* SrZrSe$_3$ [#62]: HSE06 ΔE$_f$ -1.81 eV/atom
* Zn$_5$O$_4$F$_2$ [#58]: r2SCAN ΔE$_f$ -1.88 eV/atom
* BaTaN2 [P21/m]: r²SCAN+rVV10 ΔE$_f$ -1.26 eV/atom
* La$_4$Ni$_2$GaSi$_3$BrF [#160]: r²SCAN+rVV10 ΔE$_f$ -1.35 eV/atom
* Th$_{13}$O$_{14}$Te$_{12}$ [#129]: r²SCAN+rVV10 ΔE$_f$ -3.03 eV/atom
* Cd2SiS4 [Fd-3m]: r²SCAN+rVV10 ΔE$_f$ -0.65 eV/atom
* ordered Mg$_{0.25}$Zn$_{0.75}$Te$_{0.25}$S$_{0.75}$ [#31]: r²SCAN+rVV10 ΔE$_f$ -0.99 eV/atom
* Rh$_4$ZnGa$_2$Bi [#139]: r2SCAN ΔE$_f$ -0.52 eV/atom
* Ni$_3$Pt$_3$GeSi$_2$ [#189]: r2SCAN ΔE$_f$ -0.51 eV/atom
* MgNiO$_3$ [#148]: r²SCAN+rVV10 ΔE$_f$ -1.81 eV/atom
* AcAs [#225], no spin: r2SCAN ΔE$_f$ -1.79 eV/atom
* CsSrPt$_4$Sn$_4$ [#123]: r²SCAN+rVV10 ΔE$_f$ -0.57 eV/atom
* AcRhAsO [#129]: PBEsol ΔE$_f$ -1.96 eV/atom
* BiTa$_3$Sb$_2$O$_{12}$ [#15]: r2SCAN ΔE$_f$ -2.42 eV/atom
* Ti$_5$Pd$_{25}$Te$_8$ [#87]: r2SCAN ΔE$_f$ -0.48 eV/atom
* Fe$_{13}$Al$_4$Si$_9$ [#83]: r2SCAN ΔE$_f$ -0.27 eV/atom
* Ta$_2$Se [#129]: rev-vdW-DF2 ΔE$_f$ -0.46 eV/atom
* Sc$_2$HfFe$_5$Co [#164]: r2SCAN ΔE$_f$ -0.25 eV/atom
* Ir2CuB [P6_3/mmc]: r2SCAN ΔE$_f$ -0.12 eV/atom
* KCr$_{20}$S$_{32}$ [#12]: r2SCAN ΔE$_f$ -0.99 eV/atom
* ordered In$_{0.5}$Ga$_{0.5}$S [#31]: r2SCAN ΔE$_f$ -0.69 eV/atom
* NaCaP [#189]: r2SCAN ΔE$_f$ -0.97 eV/atom
* Ba2Sr4Cd3Mo3O18 [P-3]: r²SCAN+rVV10 ΔE$_f$ -2.57 eV/atom
* CsTa3Te3 [P2_1/m]: r²SCAN+rVV10 ΔE$_f$ -0.56 eV/atom
* LaTh$_3$C$_4$ [#221]: r²SCAN+rVV10 ΔE$_f$ -0.27 eV/atom
* Mg$_2$NiIr$_5$B$_2$ [#127]: r2SCAN ΔE$_f$ -0.43 eV/atom
* Sc$_3$Hf$_3$Hg$_2$PbB$_8$N [#156]: r2SCAN ΔE$_f$ -0.93 eV/atom
* Ti$_4$Sb$_7$Se$_{17}$ [#2]: r²SCAN+D4 ΔE$_f$ -0.66 eV/atom
* Zr$_{19}$N$_{20}$ [#164]: r2SCAN ΔE$_f$ -1.86 eV/atom
* Sr$_6$NbO$_8$ [#225]: r2SCAN ΔE$_f$ -2.96 eV/atom
* LaNiPdP$_2$ [#129]: r2SCAN ΔE$_f$ -1.10 eV/atom
* Ti7Ru3Pt6N3 [Pm-3m]: r2SCAN ΔE$_f$ -1.15 eV/atom